DFT results

Y4Co4Ga (C2/m) by r²SCAN => n(Y 4d) per atom summed over filled states 2.1, yttrium 4d band centre (filled states only, Fermi level at zero) -1.90 eV, n(Co 3d) per atom summed over filled states 7.8, cobalt 3d band centre (filled states only, Fermi level at zero) -2.05 eV, n(Ga 4s) per atom summed over filled states 1.2, gallium 4s band centre (filled states only, Fermi level at zero) -6.95 eV